## Ti3Nb3Pb2 (R32)
MS0 results
electronic density of states near the Fermi level (within about 0.2 eV): 1.185 states/eV per atom
degree of spin polarisation around EF: 7.18 %
largest on-site spin moment: 0.403 Bohr magnetons

## TiRe₂S₄Se₂ (P3m1), P = 1 GPa
rev-vdW-DF2 results
electronic density of states near the Fermi level (within about 0.2 eV): 0.658 states/eV per atom

## Co₃CuAl₄ (P3m1), in the unit cell of Co₃CuIn₄
HSE06 hybrid DFT results
remark: doubtful: a control may not isolate what it is meant to, or may not be quite as described
electronic density of states near the Fermi level (within about 0.2 eV): 0.377 states/eV per atom
degree of spin polarisation around EF: -16.63 %
largest on-site spin moment: 2.218 Bohr magnetons

## Sn3SiC (Ima2)
DFT (PBEsol) results
electronic density of states near the Fermi level (within about 0.2 eV): 0.359 states/eV per atom

## Gd₂BiO₂ (I4/mmm), shear strain of +1.5% between the [100] and [001] directions
r2SCAN meta-GGA results
electronic density of states near the Fermi level (within about 0.2 eV): 0.124 states/eV per atom
degree of spin polarisation around EF: -3.31 %
largest on-site spin moment: 6.754 Bohr magnetons

## La3LuBiSb3 (Amm2)
GAM results
electronic density of states near the Fermi level (within about 0.2 eV): 0.162 states/eV per atom

## NbRu₄Al₃ (Cmmm), (100) in-plane biaxial strain of +1.6%
HISS results
electronic density of states near the Fermi level (within about 0.2 eV): 0.223 states/eV per atom

## YZn₄Ga₂ (Cmmm), P = 5 GPa
DFT-LDA results
electronic density of states near the Fermi level (within about 0.2 eV): 0.281 states/eV per atom

## Y₄LuP₅ (I4/m), +3% biaxial (001) strain at constant perpendicular cell length
DFT (PBEsol) results
electronic density of states near the Fermi level (within about 0.2 eV): 0.112 states/eV per atom
E_strain: 27.11 meV atom⁻¹
average of the two in-plane principal stresses (tension taken as positive): 6.228 GPa

## FeCo2Pt3 (Cm)
optB88-vdW results
electronic density of states near the Fermi level (within about 0.2 eV): 1.050 states/eV per atom
degree of spin polarisation around EF: -52.32 %
largest on-site spin moment: 2.743 Bohr magnetons

## BaCuTe₂ (P4/nmm), (001) in-plane biaxial strain of -0.5%
v2-sregTM results
electronic density of states near the Fermi level (within about 0.2 eV): 0.210 states/eV per atom

## Y₂Ni₄AlGe₃ (P4̄m2), uniaxial ε_[100] = +3%, ε⊥ = 0
HISS results
electronic density of states near the Fermi level (within about 0.2 eV): 0.422 states/eV per atom